DFT results

wurtzite GaN [P63mc], As on N's site, charge +1, spin 1/2, about C1 symmetry, nucleus: Ga with 3 N at 1.92 to 1.93 Å and 1 As at 2.28 Å, 2.28 Å from the atom with the most spin | r2SCAN on HSE06 geometries (remark: the isotropic part lacks core polarization; in a test radical the isotropic part was over 25% off the all-electron value) | ⁶⁹Ga isotropic hyperfine coupling -47.5 MHz | axial hyperfine coupling constant b of ⁶⁹Ga (with A∥ = a + 2b) 1.41 MHz